First-principles data

ordered Mg0.4Zn0.6O (Imm2), -4.5% uniaxial strain along [100], other dimensions held | PBEsol | electron band mass 0.25 m0
orthorhombic germanium monosulfide (Pnma) | GW (G0W0@PBE) | computed band-gap energy 1.47 eV [experiment: band gap 1.74 eV (orthorhombic, 4.2 K)]
Ta2Se5 (Cmmm), at 2 GPa | PBE (remark: doubtful: the average over energy may be far from the value at the Fermi level itself, and can even change the other way) | density of states within about 0.2 eV of the Fermi energy 0.586 states/eV per atom
BaBiO2Br (I4mm), +2% uniaxial strain along [110] | PBEsol+D3(BJ) | ΔE vs. the undeformed cell 2.905 meV per atom | uniaxial stress (tension positive) 2.180 GPa
WCo3PtNi3 (P-4m2) | r2SCAN | magnetization M 0.59 μ_B/atom
ordered VS1.5Te0.5 (P3m1), on the lattice of Mo2S3Te | PBE+D3(BJ) | magnetization M 0.27 μ_B/atom
Ag2Li4BiSb (P4/nmm) | PET-OMat-S (machine-learned potential) | volume per atom 18.9 Å^3/atom
Al3P2As (Imm2), +2% uniaxial strain along [001] | PBEsol | volume per atom 21.4 Å^3/atom
PtTl4 (Im-3m), at 4 GPa | LDA | computed band-gap energy 0.00 eV
LuSc4N5 (I4/m) | PET-OMat-S (machine-learned potential) | Voigt–Reuss–Hill shear modulus 147.6 GPa | isotropic Young's modulus in the Voigt–Reuss–Hill (VRH) scheme 350.9 GPa | elastic constant C11 378.6 GPa | elastic constant C12 91.19 GPa | elastic constant C13 95.10 GPa | elastic constant C33 371.4 GPa
InSbSTe2, sheet, on the lattice of BiSbSTe2 | HSE03 (remark: doubtful) | ionization potential (IP) 5.99 eV
ZnY6Ag (P-6m2) | PBE | volume per atom 27.4 Å^3/atom